Calculated properties

With HSE06, we obtain for rhombohedral InBiTe3 (No. 160) a calculated minimum direct band gap of 1.69 eV.
Calculations on tetragonal KCs2GeF7 (No. 127) with r2SCAN yield a calculated minimum direct band gap of 5.47 eV.